MgSc4Te4Se (R3m) by r2SCAN+rVV10 -> E_p,mid/E_p,max of the three principal plasma energies 1, solar absorptance of a flat surface 59 %, visible light transmittance of a film 10 nm thick 64 %, plasmonic FOM (−Re ε/Im ε) at 633 nm 0.00, R(633 nm) 20 %, reflectance difference between polarizations at 633 nm 5 points
hexagonal Cd3Mg2Ba3 (No. 193) by r2SCAN -> E_p,mid/E_p,max of the three principal plasma energies 0.81, solar absorptance of a flat surface 37 %, visible light transmittance of a film 10 nm thick 30 %, plasmonic FOM (−Re ε/Im ε) at 555 nm 0.73, R(555 nm) 65 %, reflectance difference between polarizations at 555 nm 5 points